amorphous Ge28As27Te20Se25 was studied in DFT-r2SCAN (remark: a learned potential made the glass), where its static dielectric constant equals 16.577.
Within r²SCAN with HSE06's shift, amorphous (In2O3)0.38(Ga2O3)0.171(ZnO)0.341(SnO2)0.109 (remark: a learned potential made the glass) is found to have a refractive index at 633 nm of 2.066.
amorphous (Al2O3)0.527(TiO2)0.473 was studied in r²SCAN+rVV10 (remark: a learned potential made the glass), where its electronic dielectric constant equals 3.69 and its static dielectric constant equals 13.8.
Within DFT-r2SCAN, amorphous (Y2O3)0.269(SiO2)0.507(Al2O3)0.224 (remark: a learned potential made the glass) is found to have a formation energy of -3.311 eV/atom.